[r2SCAN+rVV10] SrBi (space group #123): Re(ε) at 633 nm = 0.93, Im(ε) at 633 nm = 6.5
[DFT-r2SCAN] ScAu₃ (space group #139): Re(ε) at 633 nm = -2.3, Im(ε) at 633 nm = 11
[DFT-r2SCAN] ScTiAl₄ (space group #216): Re(ε) at 633 nm = 1.3, Im(ε) at 633 nm = 33
[r2SCAN+rVV10] ordered SnSb₀.₅As₀.₅ (space group #160): Re(ε) at 633 nm = -20, Im(ε) at 633 nm = 37